hexagonal Ba1 La3 S1 Sb3 (P-6m2), at 6 GPa | DFT-HSE06 | computed E<sub>g</sub> 0.67 eV
K2NiF4-type Ba<sub>2</sub>PbO<sub>4</sub> | DFT-PBE | ΔH<sub>f</sub> -1.97 eV atom⁻¹
tetragonal Al2 Ga1 N4 Y1 (P-42m) | GW (G0W0@PBE) | computed E<sub>g</sub> (direct) 3.715 eV
cubic Ga1 Mn1 Ni2 (Fm-3m) | DFT-r2SCAN | magnetic moment 1.17 μB per atom; vs lab value: saturation moment per atom = 1.05 μB
TiO2 (Fd-3m), at 1.5 GPa | revPBE (remark: doubtful) | directional harmonic mean hole mass ⟨1/m<sub>h</sub>*⟩⁻¹ 1.249 m_0; vs lab value: TiO2 (anatase, I41/amd) at ambient pressure: hole mass = 0.8 m_e (298 K)
In7BAs8 (Pmm2) | DFT-PBEsol | crystal density 5.612 g/cm^3 | mean nearest-neighbour (NN) spacing 2.492 Å | unit-cell edge length a 4.188 Å | cell parameter along the b axis 8.398 Å | unit cell dimension c 11.89 Å | mean bond length between the B site and its 4 nearest neighbours 2.244 Å
orthorhombic Mo1 O9 Te2 (Cmmm) | DFT-PBE (remark: doubtful: the gap is so narrow that the bands may be inverted) | directional harmonic mean hole mass ⟨1/m<sub>h</sub>*⟩⁻¹ 1.624 m_0
monoclinic Cr1 Cu2 O4 (C2/c) | MACE-MPA-0 (machine-learned potential) | VRH shear modulus G 36.35 GPa | Young's modulus (Voigt–Reuss–Hill average) 100.8 GPa | Hill-averaged Poisson ratio 0.387 | speed of sound (longitudinal, polycrystalline) 5.954 km s⁻¹ | aggregate shear-wave velocity V<sub>S</sub> 2.560 km s⁻¹ | Debye temperature (elastic) 394.6 K
Ni2Ge (P63/mmc) | revTPSS | cell volume per atom 11.2 Å^3/atom
Au2Bi (Fd-3m) | TPSS | N(E) within ~0.2 eV of E<sub>F</sub> 0.225 states/eV per atom
orthorhombic Ca1 O6 Sr1 Ta2 (Imm2), ε<sub>biax</sub> = -3.6% in the (001) plane, all other strains zero | DFT-PBEsol | N(E) within ~0.2 eV of E<sub>F</sub> 0.275 states/eV per atom | elastic strain energy 44.41 meV per atom | average in-plane stress (tensile positive) -16.40 GPa
tetragonal Hf1 S4 Ti1 (I-4m2) | MACE-MPA-0 (machine-learned potential) | ΔH<sub>f</sub> -1.28 eV atom⁻¹